{"compound": "Ca3Sc2Ti3O12", "space_group": "Ia-3d, cubic", "method": "HSE06, on the structure from r2SCAN", "ion-clamped dielectric constant from the HSE06 hybrid functional": 3.69}
{"compound": "CaAl2Se4", "space_group": "I422, tetragonal", "method": "an independent-particle absorption spectrum (r2SCAN, shifted to G0W0's gap)", "refractive-index anisotropy at 230 nm": 0.193, "RI at 230 nm": 3.49, "calculated optical absorption edge minus bandgap [eV]": 0.20}
{"compound": "KMgHF2", "space_group": "P4/mmm, tetragonal", "method": "DFT-r2SCAN", "ε_elec from r2SCAN": 2.31}
{"compound": "Li6BaPd", "space_group": "Cm, monoclinic", "method": "DFT-r2SCAN", "mass per unit volume [g/cc]": 2.42, "energy above the lowest-energy combination of other phases [meV/atom]": 26, "E_coh [eV atom⁻¹]": 2.07, "total DOS at the Fermi energy [per eV per atom]": 0.40}
{"compound": "SrBPO5", "space_group": "P3_121, trigonal", "method": "DFT-HSE06", "calculated minimum direct band gap [eV]": 7.43}
{"compound": "Cs2CaF4", "space_group": "I4/mmm, tetragonal", "method": "DFT-r2SCAN", "ε∞": 2.24, "frequency of the lowest-lying optical mode [1/cm]": 54, "highest phonon frequency [1/cm]": 443}
{"compound": "Lu4Se3S", "space_group": "R-3m, rhombohedral", "method": "DFT-r2SCAN", "energy above the lowest-energy combination of other phases [meV/atom]": 29, "total DOS at the Fermi energy [per eV per atom]": 0.34}
{"compound": "Na2MgP", "space_group": "P4/nmm, tetragonal", "method": "r2SCAN+rVV10", "heat of formation [eV atom⁻¹]": -0.52}